DFT results

Compound, Symmetry, Theory, me* [m₀]
cubic Gd3In5O12, Ia-3d, r2SCAN meta-GGA, 0.30
tetragonal CsRb2HTe, P4/mmm, r²SCAN+rVV10, 0.43
monoclinic K3YSc2S6, C2/m, r2SCAN meta-GGA, 0.75
triclinic Cs4B9S9, P-1, r2SCAN meta-GGA, 2.00
rhombohedral MgCdPo2, R3m, r²SCAN+rVV10, 0.06
monoclinic MgBeS2, Cm, r2SCAN meta-GGA, 0.48
Li8Fe4O11, P1, r²SCAN+U, 21.00
triclinic RbAlUS4, P-1, r²SCAN+rVV10, 3.50
trigonal Ba2H2Se, P-3m1, r²SCAN+rVV10, 0.69
rhombohedral AgCl3, R-3m, r²SCAN+rVV10, 0.47
orthorhombic Ac2PuO6, Pnnm, r2SCAN meta-GGA, 6.80
triclinic Ba2MgFe2B2P4O18, P1, r²SCAN+U, 16.00
rhombohedral C3H9In, -, r²SCAN+rVV10, 0.74
tetragonal Hg2GeSiP4, I-4, r2SCAN meta-GGA, 0.12
rhombohedral Rb4Ce3SmS8, R-3m, r²SCAN+rVV10, 1.10
Ba3Zr2Se7, I4/mmm, r²SCAN+rVV10, 0.25
stannite copper magnesium tin selenide, -, r2SCAN meta-GGA, 0.09
orthorhombic Sc3AlTe6, Cmc21, r²SCAN+rVV10, 0.82
RbSbOSe, Cc, r²SCAN+rVV10, 0.78
monoclinic AgFe2Br8, C2/m, r²SCAN+U+rVV10, 8.10
orthorhombic NaH2AsO4·H2O, P212121, r2SCAN meta-GGA, 0.53
orthorhombic YTaNi2Sn2, Pmn21, r2SCAN meta-GGA, 0.64
C14H6Dy2K2O18, P-1, r²SCAN+rVV10, 4.50
orthorhombic Bi2TeSe2, Immm, r²SCAN+rVV10, 0.11
tetragonal Sr2Ag2SeSF2, P4mm, r2SCAN meta-GGA, 0.36
rhombohedral Ca3CoScO6, R-3c, r²SCAN+U, 7.50
orthorhombic Zr3WN6, Cmc21, r2SCAN meta-GGA, 1.10
orthorhombic strontium aluminum fluoride, P212121, r2SCAN meta-GGA, 0.52
rhombohedral YCuTeS, R-3m, r2SCAN meta-GGA, 0.70
YInS3, P21/m, r²SCAN+rVV10, 0.70
triclinic ZnS2O6·6H2O, P-1, r²SCAN+rVV10, 0.94
CaYAgSe3, P21/m, r²SCAN+rVV10, 0.43